With r2SCAN+rVV10, we obtain for H-covered Rh(100) at a coverage of 10.5 H atoms/nm², starting from the clean surface (1.15 nm² surface cell) (remark: its electronic state is in doubt; r2SCAN+rVV10's magnetism here may be an artefact) an average Bader charge, before surface modification, on surface Rh atoms that receive 2 added H of -0.04 e, a post-modification mean Bader charge of surface Rh bound to 2 added H of 0.11 e, a dbb(Rh–Rh), mean over intact back bonds, before modification, surface Rh bonded to 2 added H of 2.650 Å and an average backbond length to Rh after the modification for surface Rh bound to 2 of the added H (intact backbonds only) of 2.666 Å.

With r2SCAN+rVV10, we obtain for HBr-covered GaN(10-10) (6.1 HBr/nm², initially bare) (0.99 nm² surface cell) an average Bader charge, before surface modification, on surface Ga atoms that receive 1 added Br of 1.55 e, a post-modification mean Bader charge of surface Ga bound to 1 added Br of 1.61 e, a ⟨d(Ga–N)⟩ of the intact back bonds before modification for surface Ga bonded to 1 of the added Br atoms of 1.867 Å and a ⟨d(Ga–N)⟩ of the intact back bonds after modification for surface Ga bonded to 1 of the added Br atoms of 1.947 Å.

With r2SCAN+rVV10, we obtain for the (010) surface of NiSi (indexed in Pnma with b as the shortest axis), initially clean, following adsorption of 21.3 fluorine atoms per nm² (1.13 nm² surface cell) (remark: a rebuilt layer, which a real surface needn't reach; the starting surface has a lower form) an average Bader charge before modification on lifted surface Si bonded to 4 added F of 0.29 e and a mean q_Bader(Si) after modification, lifted surface Si bonded to 4 added F atoms of 3.40 e.

Calculations on bare InP(110) following bromine adsorption, 5.4 × 10¹⁴ cm⁻² Br added (1.47 nm² surface cell) with r2SCAN+rVV10 (remark: a rebuilt layer, which a real surface needn't reach) yield an average Bader charge, before surface modification, on surface In atoms that receive 1 added Br of 0.90 e, a post-modification mean Bader charge of surface In bound to 1 added Br of 1.08 e, a ⟨d(In–P)⟩ of the intact back bonds before modification for surface In bonded to 1 of the added Br atoms of 2.533 Å and a ⟨d(In–P)⟩ of the intact back bonds after modification for surface In bonded to 1 of the added Br atoms of 2.558 Å.

With r2SCAN+rVV10, we obtain for rearranged bare C54-TiSi2(001) carrying 0.6 adsorbed O per nm² (1.57 nm² surface cell) (remark: a rebuilt layer, which a real surface needn't reach) an average Bader charge, before surface modification, on surface Si atoms that receive 1 added O of -0.73 e, a post-modification mean Bader charge of surface Si bound to 1 added O of 0.16 e, a mean length of the intact back bonds to Si, Ti before the modification (surface Si bonded to 1 O of the added atoms) of 2.583 Å and a mean length of the intact back bonds to Si, Ti after the modification (surface Si bonded to 1 O of the added atoms) of 2.540 Å.